Simulation summary

Q: What does DFT-r2SCAN give for Rh$_{6}$CrV (Pmmn, No. 59)?
A: The atomic volume is 13.5 Å3/atom.

Q: What does DFT-r2SCAN give for Al$_{4}$HfSc (F-43m, No. 216)?
A: The atomic volume is 17.5 Å3/atom.